Computed values

DFT (r2SCAN) run on orthorhombic Nb14RuIr [#65] finished: DOS(EF) = 0.84 per eV per atom
DFT (r2SCAN) run on rhombohedral Ca3Au4In [#166] finished: DOS(EF) = 0.40 per eV per atom
DFT (r2SCAN) run on monoclinic Y3Au4Al2 [#12] finished: DOS(EF) = 0.46 per eV per atom
DFT (r2SCAN) run on orthorhombic Hf2Ni3Ga5 [#36] finished: DOS(EF) = 0.35 per eV per atom
DFT (r2SCAN) run on orthorhombic Ca3Pt4Ge4 [#71] finished: DOS(EF) = 0.42 per eV per atom
DFT (r2SCAN) run on tetragonal CrFeNi2 [#123] finished: DOS(EF) = 0.48 per eV per atom
DFT (r2SCAN) run on cubic Y4Ga12Ge [#229] finished: DOS(EF) = 0.57 per eV per atom
DFT (r2SCAN) run on orthorhombic La6Au5In [#71] finished: DOS(EF) = 0.72 per eV per atom
DFT (r2SCAN) run on cubic La6Pt13Zn4 [#229] finished: DOS(EF) = 0.43 per eV per atom
DFT (r2SCAN) run on PdPt2Ag [R-3m] finished: DOS(EF) = 0.92 per eV per atom
DFT (r2SCAN) run on monoclinic Ce2CoGe [#11] finished: DOS(EF) = 1.06 per eV per atom
DFT (r2SCAN) run on tetragonal Sr2MnPt3Ga4 [#115] finished: DOS(EF) = 0.51 per eV per atom
DFT (r2SCAN) run on tetragonal Ho5Au2Sb [#140] finished: DOS(EF) = 0.75 per eV per atom
DFT (r2SCAN) run on hexagonal LaPtCu4 [#187] finished: DOS(EF) = 0.43 per eV per atom
DFT (r2SCAN) run on Zr2Cu2Sn [Cmmm] finished: DOS(EF) = 0.74 per eV per atom
DFT (r2SCAN) run on tetragonal NbV2Ga2 [#127] finished: DOS(EF) = 0.44 per eV per atom
DFT (r2SCAN) run on tetragonal Mg2CrIr5B2 [#127] finished: DOS(EF) = 0.20 per eV per atom
DFT (r2SCAN) run on orthorhombic BaRh2Al3 [#63] finished: DOS(EF) = 0.43 per eV per atom
DFT (r2SCAN) run on rhombohedral La3Ir7Cu2 [#166] finished: DOS(EF) = 0.60 per eV per atom
DFT (r2SCAN) run on tetragonal MgAg7In2Sn2 [#139] finished: DOS(EF) = 0.34 per eV per atom
DFT (r2SCAN) run on cubic Y3Mg3C [#227] finished: DOS(EF) = 0.84 per eV per atom
DFT (r2SCAN) run on Pd3Pt2Zn3 [Immm] finished: DOS(EF) = 0.35 per eV per atom
DFT (r2SCAN) run on tetragonal PdIn4 [#139] finished: DOS(EF) = 0.43 per eV per atom
r²SCAN+rVV10 run on BaAg2BiSb [P4/nmm] finished: DOS(EF) = 0.29 per eV per atom
DFT (r2SCAN) run on SrCrCoP2 [I-4m2] finished: DOS(EF) = 0.42 per eV per atom
DFT (r2SCAN) run on Hf4IrAu [P4/mmm] finished: DOS(EF) = 0.50 per eV per atom
DFT (r2SCAN) run on monoclinic La3Y4S8 [#12] finished: DOS(EF) = 0.35 per eV per atom
DFT (r2SCAN) run on tetragonal TaIr5Ga4 [#123] finished: DOS(EF) = 0.26 per eV per atom
r²SCAN+rVV10 run on hexagonal Mg(BF4)3 [#176] finished: DOS(EF) = 0.30 per eV per atom
DFT (r2SCAN) run on monoclinic Sc4SnO [#15] finished: DOS(EF) = 0.38 per eV per atom
DFT (r2SCAN) run on rhombohedral LaRuPd2Al4 [#166] finished: DOS(EF) = 0.45 per eV per atom
DFT (r2SCAN) run on tetragonal Pd2AuGa [#123] finished: DOS(EF) = 0.13 per eV per atom